crystal; space group; functional; bulk modulus K under hydrostatic loading [GPa]
YReFe2B2; R-3m; r2SCAN, under hydrostatic pressure; 162
Sr3CaH6F2; F-43m; r2SCAN, under hydrostatic pressure; 47